DFT results

a (010)-oriented LiSnBr3 surface (P21/m) (4.3 Å thick) was studied in r2SCAN meta-GGA, where its ionization energy equals 6.51 eV. a (100)-oriented AgInS2 surface (Pmn21) (6.2 Å thick) was studied in PBEsol+D3(BJ), where its ionization energy equals 5.79 eV. a (010)-oriented Cd3Zn2S3Te2 surface (Cm) (8.3 Å thick) was studied in HSE06 hybrid DFT, where its ionization energy equals 6.23 eV. a (001)-oriented Cs3H2F surface (Immm) (6.5 Å thick) was studied in HSE06 hybrid DFT, where its ionization energy equals 3.42 eV. a (010)-oriented BaAuBiSe3 surface (P21/m) (4.2 Å thick) was studied in SCAN+rVV10 (remark: doubtful: the cells may differ in a second way, such as a distortion that only some of them made, so their differences needn't come from the stated change), where its ionization energy equals 4.89 eV. A sheet of In7GaSe8 (R3m) (2 layers) was studied in rev-vdW-DF2 (remark: doubtful), where its ionization energy equals 5.82 eV. a (100)-oriented In2GaPSb2 surface (I-4m2) (10.9 Å thick) was studied in HSE06 hybrid DFT, where its ionization energy equals 4.88 eV. a (001)-oriented GeSiO4 surface (P-421m) (5.6 Å thick) was studied in DFT-LDA, where its ionization energy equals 8.28 eV. Within vdW-DF, a freestanding sheet of ZrSSe (P2/m) (1L) is found to have an ionization energy of 5.92 eV. a (100)-oriented RbAgH2Br4 surface (I222) (9.2 Å thick) was studied in DFT-LDA, where its ionization energy equals 5.74 eV. a (110)-oriented CuMoO4 surface (Cmcm) (9.6 Å thick) was studied in MGGAC, where its ionization energy equals 5.57 eV. Within DFT (PBEsol), a (110)-oriented La2AuP2O surface (C2/m) (8.0 Å thick) is found to have an ionization energy of 3.06 eV.